DFT results

Au4Cr in I4/m, #87, up-up-down spin configuration by r²SCAN -> magnetic moment per atom 0.3 Bohr magnetons per atom
NiCoW2Nb4 in R-3m, #166 by r2SCAN+rVV10 -> magnetic moment per atom 0.3 Bohr magnetons per atom
titanium(III) oxyfluoride in P4_12_12, #92 by GGA-PBEsol -> magnetic moment per atom 0.3 Bohr magnetons per atom
Ga3Cr7 in C2/m, #12, uniaxial [010] strain of +3% by GGA-PBEsol (remark: doubtful) -> magnetic moment per atom 0.3 Bohr magnetons per atom
Al2Ni5Co in I4/mmm, #139, cell parameters taken from Ni5PtAl2 by GGA-PBEsol -> magnetic moment per atom 0.3 Bohr magnetons per atom
manganese telluride in F-43m, #216, biaxially strained by -0.75% in the (111) plane by MS-PBEl -> magnetic moment per atom 2.5 Bohr magnetons per atom
GdSc2ZnN in P4/mmm, at 10 GPa by LDA+U -> magnetic moment per atom 1.5 Bohr magnetons per atom
CrAg2O2 in P-3m1, #164, parallel (FM) spin order by LDA -> magnetic moment per atom 0.5 Bohr magnetons per atom
Al6PtCoRh4 in P4/mmm, #123 by GGA-PBEsol -> magnetic moment per atom 0.0 Bohr magnetons per atom
Rh2FeS4 in P-1, #2, cell parameters taken from FeRh2Se4 by LDA -> magnetic moment per atom 0.0 Bohr magnetons per atom
NiBa3N2O in P4/mmm, #123 by SOGGA -> magnetic moment per atom 0.2 Bohr magnetons per atom
Pt2MnSe6 in C2/m, #12, ↑↓↑↓ spin stacking of (110) planes by r2SCAN+rVV10 -> magnetic moment per atom 0.0 Bohr magnetons per atom
H2MnO2 in C2/m, #12 by LDA -> magnetic moment per atom 0.0 Bohr magnetons per atom
Sc2Ni3MnGe4 in P-4m2, on the lattice of Y2Ni3MnGe4 by GGA-PBEsol (remark: doubtful) -> magnetic moment per atom 0.2 Bohr magnetons per atom
VNiLa2O6 in R-3, #148 by MVS -> magnetic moment per atom 0.1 Bohr magnetons per atom
IrSi4O10 in P4/ncc, #130, cell parameters taken from CoSi4O10 by LDA+U -> magnetic moment per atom 0.2 Bohr magnetons per atom
In5FeY3 in P-62m, #189 by WC (remark: not the ground state) -> magnetic moment per atom 0.2 Bohr magnetons per atom
CuNi6Ge in P-6m2, #187, uniaxial [1-100] strain of +2% by GGA-PBEsol -> magnetic moment per atom 0.2 Bohr magnetons per atom
InNi4U in F-43m, #216 by LDA -> magnetic moment per atom 0.0 Bohr magnetons per atom
praseodymium oxysulfide in P-3m1, #164, biaxially strained by +1.5% in the (11-20) plane by r²SCAN -> magnetic moment per atom 0.8 Bohr magnetons per atom
ordered V3Al0.5Ga0.5 in P-4m2, #115, biaxially strained by -0.5% in the (001) plane by r²SCAN -> magnetic moment per atom 0.4 Bohr magnetons per atom
MoCo6Nb in P4/mmm, #123 by mBEEF -> magnetic moment per atom 0.7 Bohr magnetons per atom
Co3Au3Sn2 in Pm, -1% uniaxial strain along [010] by r²SCAN -> magnetic moment per atom 0.0 Bohr magnetons per atom
BiNi2SbO8 in Imm2, #44 by LDA -> magnetic moment per atom 0.1 Bohr magnetons per atom
RuNi2Pt2Pd in P4/mmm, -1% biaxial strain in the (001) plane by r²SCAN -> magnetic moment per atom 0.4 Bohr magnetons per atom
Ni4Fe5Si3 in C2/m, #12 by N12 -> magnetic moment per atom 0.7 Bohr magnetons per atom
Ni8Pt3Fe in P2/m, #10, biaxially strained by +3% in the (100) plane by BEEF-vdW -> magnetic moment per atom 0.8 Bohr magnetons per atom
MnLi2Br5 in Cm, #8 by r2SCANh -> magnetic moment per atom 0.0 Bohr magnetons per atom
K3RhO4 in I4/mmm by r²SCAN -> magnetic moment per atom 0.2 Bohr magnetons per atom
Mn2Cd2SSe3 in P1, #1, +2.4% uniaxial deformation along [001], cell otherwise fixed by HSE06 -> magnetic moment per atom 0.0 Bohr magnetons per atom
CoNi in Pmma, at 20 GPa by GGA-PBEsol -> magnetic moment per atom 1.2 Bohr magnetons per atom; vs experiment: Co0.5Ni0.5 (alloy, fcc, Fm-3m) at ambient pressure: saturation moment per atom = 1.173 μB (298 K)
ordered MnIn0.2Al0.8 in P4/mmm, #123 by BLYP -> magnetic moment per atom 1.1 Bohr magnetons per atom